Calculated properties

Q: What does r2SCAN give for the (110) surface of Sc2ZrZn (space group P4/mmm) (4.5 Å film)?
A: The electron work function is 3.46 eV.

Q: What does HSE06 give for orthorhombic Ga$_2$AlAs$_3$ (space group No. 22)?
A: The calculated electronic band gap is 0.00 eV.

Task: estimate the PBEsol result for a neutral As vacancy (site 6 of 6) in Al7As6Sb (space group R3m) (42-atom cell, from the pure elements).
Answer: defect formation energy 3.31 eV

Q: What does PBEsol give for hexagonal La$_3$Pt$_2$CuIn$_3$ (space group No. 189)?
A: The volume is 23.0 Å3/atom.

Q: What does r2SCAN give for monoclinic ordered HfTe$_{0.5}$Se$_{0.5}$ (space group No. 7)?
A: The ΔE$_{mix}$ vs. I41md HfSe and I41md HfTe is 63.81 meV per atom.

Task: estimate the r²SCAN+SOC result for the (10-10) surface of LaPt2PdSi2 (space group P-3m1) (10.9 Å film).
Answer: surface energy 1.70 J m⁻²

Task: estimate the r2SCAN result for W substituting for V in NbVFe2 (space group P4/mmm) (1 in 8) (remark: doubtful).
Answer: unit cell dimension a 2.976 Å, unit cell dimension c 6.206 Å, mean dopant–neighbour distance over the 8 closest atoms 2.557 Å and per-atom volume change ΔV/V$_0$ 0.469 %

Q: What does r2SCAN give for tetragonal Rh$_2$CoAl$_3$ (space group No. 123)?
A: The calculated electronic band gap is 0.00 eV.

Task: estimate the SevenNet-l3i5 (machine-learned potential) result for tetragonal TaRhNiCu (space group No. 119).
Answer: elastic modulus C$_{44}$ 71.22 GPa, Poisson's ratio (Voigt–Reuss–Hill average) 0.367, polycrystalline P-wave velocity 4.525 km s⁻¹, polycrystalline transverse sound velocity 2.073 km s⁻¹ and Debye temperature derived from elastic moduli 290.1 K

Task: estimate the PBEsol+D3(BJ) result for orthorhombic Ag$_2$Au$_6$Sn (space group No. 44) (remark: doubtful: it includes the strain energy of another functional's geometry).
Answer: ΔE$_{mix}$ vs. I4/mmm Au$_8$Sn and I4/mmm Ag$_8$Sn -30.49 meV per atom

Q: What does HSE06 give for triclinic La$_2$ScFeO$_6$ (space group No. 2) (remark: not the ground state)?
A: The calculated HOMO-LUMO gap is 3.354 eV and the largest atomic spin magnetic moment is 4.163 μB.

Task: estimate the r2SCAN result for a sheet of Pt4S3Se5.
Answer: unit cell dimension a 3.640 Å, unit cell dimension b 12.61 Å and thickness between the outermost atoms 2.779 Å

Q: What does PBEsol give for trigonal ordered Ta$_{0.5}$Nb$_{0.5}$W$_2$(11-20) surface (space group No. 164) (9.0 Å thin film)?
A: The surface energy is 3.24 J m⁻².

Q: What does HSE06 give for SrSbS2I (space group P21/m)?
A: The calculated minimum direct energy gap is 2.893 eV.

Q: What does HSE06 give for tetragonal TaRh$_2$Zn(100) surface (space group No. 139) (6.1 Å thin film)?
A: The calculated electronic band gap is 0.00 eV.

Q: What does vdW-DF2 give for the neutral Y self-interstitial in monoclinic Y$_3$Pt$_4$Ge$_4$ (space group No. 12) (33-atom supercell)?
A: The density of electronic states g(E) within roughly 0.4 eV on either side of the Fermi level is 0.396 states/eV per atom.